bare W(110), reaction MoF6 → MoF6* (between the inhibitors) at a full inhibitor layer of ethanol (bound by EtOH → C2H5O* + ½ H2; 6.7 per nm²), 1.48 nm² cell, gas at 10 Pa / transition-state theory on rev-vdW-DF2//r2SCAN+rVV10 (remark: not checked against measurements; from a constrained structure, not a true saddle; the adsorbed precursor is ionized, so this holds only at about one per cell; the top may be a constrained point on the way into the layer; with estimated vibrations) / log10 of the rate constant of the reaction from the adsorbed state in s⁻¹ (400 °C): 4.5
bare Cu(111), HfCl4 adsorbed on a full inhibitor layer of octylphosphonic acid (bound by OctPO3H2 → PC8H18O3* + ½ H2; 5.4 per nm²), 1.48 nm² cell / optB88-vdW//r2SCAN+rVV10 (remark: not checked against measurements) / molecular adsorption energy (negative if bound): -0.44 eV
amorphous SiO2 with 4.1 OH per nm², reaction [C7H5O2]* + MoCl5 → Cl* + [C7H5O2]MoCl4 at a full inhibitor layer of benzoic acid (bound by PhCOOH + OH* → C7H5O2* + H2O; 3.4 per nm²), 1.45 nm² cell, gas at 10 Pa / transition-state theory on optB88-vdW//r2SCAN+rVV10 (remark: not checked against measurements; one patch of a glass that a learned potential made; the slab has a lower form; with estimated vibrations) / Arrhenius activation energy of the reaction from the adsorbed state (400 °C): 2.09 eV / log10 of the rate constant of the reaction from the adsorbed state in s⁻¹ (400 °C): -3.4 / log10 of the reverse rate constant in s⁻¹ (400 °C): -5.4 / Arrhenius activation energy of desorption of the gaseous product (400 °C): 1.17 eV / log10 of the rate constant of desorption of the gaseous product in s⁻¹ (400 °C): 9.8 / log10 of the reaction probability per collision (400 °C): -14.5
bare β-Mo2N(001), reaction Hf(NMe2)4 → Hf(NMe2)3* + NMe2* (Hf(NMe2)4 = tetrakis(dimethylamido)hafnium), supercell area 1.44 nm², p_gas = 10 Pa / transition-state theory on r2SCAN+rVV10 (remark: this method missed its lab check on sticking probabilities; its electronic state is in doubt; r2SCAN+rVV10's magnetism here may be an artefact; the saddle may be that of another motion; the slab has a lower form; with estimated vibrations) / log10 of the prefactor of the reaction from the adsorbed state in s⁻¹ (250 °C): 12.8 / log10 of the rate constant of the reaction from the adsorbed state in s⁻¹ (250 °C): 6.1
amorphous Al2O3 with 7.2 OH per nm², reaction O-H* + MoO2Cl2 → O-MoO2Cl* + HCl at a full inhibitor layer of pinacolborane (bound by HBpin + H* → BC6H12O2* + H2; 2.7 per nm²), less one molecule per cell,, 1.11 nm² cell, gas at 10 Pa / transition-state theory on HSE06-D3(BJ)//r2SCAN+rVV10 (remark: not checked against measurements; one patch of a glass that a learned potential made; the slab has a lower form; with estimated vibrations) / Arrhenius activation energy of the reaction from the adsorbed state (400 °C): 1.01 eV / log10 of the rate constant of the reaction from the adsorbed state in s⁻¹ (400 °C): 5.6 / log10 of the reaction probability per collision (400 °C): -0.7
a-HfO₂ (6.7 OH/nm²), reaction O-H* + acetone → O-(acetone·H)*, 1.19 nm² surface unit cell / r2SCAN+rVV10 (remark: one patch of a glass that a learned potential made) / H-O distance at the transition state (a bond that the reaction forms): 1.31 Å / C-O distance at the transition state (a bond that the reaction forms): 1.85 Å / O-H distance at the transition state (a bond that the reaction breaks): 1.11 Å / lower bound on the transition state's imaginary frequency: 349 cm-1
clean ruthenium (0001) surface, bis(cyclopentadienyl)dimethylhafnium adsorbed on a full inhibitor layer of aniline (bound by aniline → C6H6N* + ½ H2; 1.9 per nm²), 1.57 nm² surface unit cell / transition-state theory on optB88-vdW//r2SCAN+rVV10 (remark: not checked against measurements; with estimated vibrations) / Arrhenius activation energy of molecular desorption (250 °C): 0.82 eV / log10 of the rate constant of molecular desorption in s⁻¹ (150 °C): 8.0 / log10 of the rate constant of molecular desorption in s⁻¹ (250 °C): 9.9 / log10 of the rate constant of molecular desorption in s⁻¹ (350 °C): 11.1
bare Mo(110), MoCl5 adsorbed on a full inhibitor layer of octylphosphonic acid (bound by OctPO3H2 → PC8H18O3* + ½ H2; 5.9 per nm²), less one molecule per cell,, 1.54 nm² cell, gas at 10 Pa / transition-state theory on rev-vdW-DF2//r2SCAN+rVV10 (remark: not checked against measurements; each molecule is taken to wait as the bound ion; the adsorbed precursor is ionized, so this holds only at about one per cell; the reference layer relaxed to a lower form; with estimated vibrations) / log10 of the equilibrium fractional coverage by the intact molecule, ignoring reactions (400 °C): -3.5
pristine TiN(100), reaction C5H9O2* → C5H9O* + O* at a full inhibitor layer of pivalic acid (bound by tBuCOOH → C5H9O2* + ½ H2; 3.9 per nm²), 1.78 nm² surface unit cell / transition-state theory on optB88-vdW//r2SCAN+rVV10 (remark: r2SCAN+rVV10 missed its lab check on layers' densities and losses; the products may lie far above their lowest places; with estimated vibrations) / log10 of the reverse rate constant in s⁻¹ (250 °C): 11.8
H-terminated 4H-SiC(0001) (one H per surface Si atom), reaction Si-H* + Hf(NEtMe)4 → Si-Hf(NEtMe)3* + HNEtMe (Hf(NEtMe)4 = tetrakis(ethylmethylamido)hafnium), supercell area 1.56 nm², p_gas = 10 Pa / transition-state theory on optB88-vdW//r2SCAN+rVV10 (remark: r2SCAN+rVV10 missed its lab check on sticking probabilities; a lower path may exist; on the hexagonally stacked one of this polytype's two terraces; the saddle may be that of another motion) / log10 of the net rate per site in s⁻¹, ignoring competing reactions (150 °C): -16.9 / log10 of the net rate per site in s⁻¹, ignoring competing reactions (250 °C): -14.6 / log10 of the net rate per site in s⁻¹, ignoring competing reactions (350 °C): -13.0 / log10 of the net rate per site in s⁻¹, ignoring competing reactions (450 °C): -11.9
amorphous MoO₃ with an OH density of 4.1 nm⁻², as a model of native Mo oxide, dimethylbis(methylcyclopentadienyl)hafnium adsorbed, 1.46 nm² surface unit cell / optB88-vdW//r2SCAN+rVV10 (remark: not checked against measurements; one patch of a glass that a learned potential made) / molecular adsorption energy (negative if bound): -1.14 eV
NH₂/H-terminated Si(100)-(2×1) (one of each per dimer, all NH₂ on the same side of the dimer row), reaction [C4H9S]* + Hf(NMe2)4 → NMe2* + [C4H9S]Hf(NMe2)3 (Hf(NMe2)4 = tetrakis(dimethylamido)hafnium) at a full inhibitor layer of butanethiol (bound by BuSH + NH2* → C4H9S* + NH3; 3.4 per nm²), less one molecule per cell,, 1.18 nm² surface unit cell / HSE06-D3(BJ)//r2SCAN+rVV10 (remark: not checked against measurements; from a constrained structure, not a true saddle) / transition-state energy (relative to the separated reactants): 0.11 eV / activation barrier (from the adsorbed state): 0.98 eV